DFT results

A Ta-on-Nb substitution in Nb2CP MAX phase (1 out of 16) was studied in rSCAN, where its D(E) averaged from about 0.4 eV below to about 0.4 eV above E_F equals 0.327 states/eV per atom. A substitutional Sb dopant in trigonal Se (1 out of 27) was studied in PBE+D2 (remark: doubtful: it includes the strain energy of another functional's geometry), where its energy of substitution equals -0.09 eV. Within DFT (LDA), a neutral W-on-Mo antisite defect in WMoSe4 in P-6m2 (24-atom cell, μ_i = μ_i(pure element)) (remark: doubtful: it includes the strain energy of another functional's geometry) is found to have an E_f of 0.46 eV. A neutral S vacancy (site 1 of 4) in NbW2SnS8 in P-6m2 (36-atom cell, μ_i = μ_i(pure element)) was studied in MACE-MPA-0 (machine-learned potential) (remark: doubtful: it includes the strain energy of another functional's geometry), where its E_f equals 3.07 eV.